Calculations on MgAl2SiN4 [I-42m] with DFT-r2SCAN yield a strongest Raman line efficiency of 7.7 ×10⁻⁹ per cm per sr and a total Raman efficiency of 41 ×10⁻⁹ per cm per sr.